Computed values

compound & space group & method & result \\
\hline
Y2TaIr3 & P63/mmc & r2SCAN & states at the Fermi level per eV per atom of its element (Y 4d) 0.53; states at the Fermi level per eV per atom of its element (Ta 5d) 0.81; states at the Fermi level per eV per atom of its element (Ir 5d) 0.41 \\
GeRh6Zn5 & Cmmm & r2SCAN & states at the Fermi level per eV per atom of its element (Rh 4d) 0.49; states at the Fermi level per eV per atom of its element (Zn 3d) 0.016; states at the Fermi level per eV per atom of its element (Ge 4s) 0.033; states at the Fermi level per eV per atom of its element (Ge 4p) 0.15 \\
Cr2Mn2Fe2GeSi & P-4m2 & r2SCAN & states at the Fermi level per eV per atom of its element (Cr 3d) 0.78; states at the Fermi level per eV per atom of its element (Mn 3d) 0.56; states at the Fermi level per eV per atom of its element (Fe 3d) 0.96; states at the Fermi level per eV per atom of its element (Ge 4s) 0.041; states at the Fermi level per eV per atom of its element (Ge 4p) 0.14; states at the Fermi level per eV per atom of its element (Si 3p) 0.30 \\
La3MnPd12 & P4/mmm & r2SCAN & states at the Fermi level per eV per atom of its element (La 5d) 0.35; states at the Fermi level per eV per atom of its element (La 4f) 0.026; states at the Fermi level per eV per atom of its element (Mn 3d) 0.19; states at the Fermi level per eV per atom of its element (Pd 4d) 0.31 \\
La3PdN & Pnma & r2SCAN & states at the Fermi level per eV per atom of its element (La 5d) 1.05; states at the Fermi level per eV per atom of its element (La 4f) 0.078; states at the Fermi level per eV per atom of its element (Pd 4d) 0.19; states at the Fermi level per eV per atom of its element (N 2p) 0.070 \\
CoPdGe2 & Pmc21 & r2SCAN & states at the Fermi level per eV per atom of its element (Co 3d) 0.26; states at the Fermi level per eV per atom of its element (Pd 4d) 0.065; states at the Fermi level per eV per atom of its element (Ge 4s) 0.018; states at the Fermi level per eV per atom of its element (Ge 4p) 0.10 \\
Au2Ga5Sr & Immm & r2SCAN & states at the Fermi level per eV per atom of its element (Sr 4d) 0.23; states at the Fermi level per eV per atom of its element (Au 5d) 0.10; states at the Fermi level per eV per atom of its element (Ga 4s) 0.099; states at the Fermi level per eV per atom of its element (Ga 4p) 0.27 \\
Hf6Rh5Zn & Immm & r2SCAN & states at the Fermi level per eV per atom of its element (Hf 5d) 0.75; states at the Fermi level per eV per atom of its element (Rh 4d) 0.59; states at the Fermi level per eV per atom of its element (Zn 3d) 0.018 \\
PdPu2RbS4 & Cmcm & r2SCAN & states at the Fermi level per eV per atom of its element (Pd 4d) 0.54; states at the Fermi level per eV per atom of its element (Pu 6d) 0.074; states at the Fermi level per eV per atom of its element (Pu 5f) 1.62; states at the Fermi level per eV per atom of its element (S 3p) 0.14 \\
MgPd6Te & P4/mmm & r2SCAN & states at the Fermi level per eV per atom of its element (Pd 4d) 0.53; states at the Fermi level per eV per atom of its element (Te 5s) 0.015; states at the Fermi level per eV per atom of its element (Te 5p) 0.65 \\
IrZn5 & Cmmm & r2SCAN & states at the Fermi level per eV per atom of its element (Ir 5d) 0.48; states at the Fermi level per eV per atom of its element (Zn 3d) 0.008 \\
Ni2Cu3Au2 & C2/m & r2SCAN & states at the Fermi level per eV per atom of its element (Ni 3d) 0.82; states at the Fermi level per eV per atom of its element (Cu 3d) 0.10; states at the Fermi level per eV per atom of its element (Au 5d) 0.097 \\
Fe3PdSb8 & P2/m & r2SCAN & states at the Fermi level per eV per atom of its element (Fe 3d) 0.33; states at the Fermi level per eV per atom of its element (Pd 4d) 0.080; states at the Fermi level per eV per atom of its element (Sb 5s) 0.013; states at the Fermi level per eV per atom of its element (Sb 5p) 0.11 \\
CaInPtSn & C2/m & r2SCAN & states at the Fermi level per eV per atom of its element (Ca 3d) 0.27; states at the Fermi level per eV per atom of its element (Pt 5d) 0.15; states at the Fermi level per eV per atom of its element (In 5s) 0.038; states at the Fermi level per eV per atom of its element (In 5p) 0.24; states at the Fermi level per eV per atom of its element (Sn 5s) 0.043; states at the Fermi level per eV per atom of its element (Sn 5p) 0.31 \\
Cu2LaMg4 & Cmmm & r2SCAN & states at the Fermi level per eV per atom of its element (La 5d) 1.38; states at the Fermi level per eV per atom of its element (La 4f) 0.11; states at the Fermi level per eV per atom of its element (Cu 3d) 0.092 \\
Ag5La6Sn & Immm & r2SCAN & states at the Fermi level per eV per atom of its element (La 5d) 1.51; states at the Fermi level per eV per atom of its element (La 4f) 0.11; states at the Fermi level per eV per atom of its element (Ag 4d) 0.091; states at the Fermi level per eV per atom of its element (Sn 5s) 0.027; states at the Fermi level per eV per atom of its element (Sn 5p) 0.30 \\